Computed values

According to r2SCAN, Ru in P63/mmc (under a constant hydrostatic pressure of 8 GPa, in tension along [2-1-10], other stresses relaxed, stress and strain counted from the hydrostatic state) has a shortest Ru-Ru distance (among the unstrained crystal's neighbours, at the highest stress) of 2.58 Å and a longest Ru-Ru distance (among the unstrained crystal's neighbours, at the highest stress) of 3.02 Å.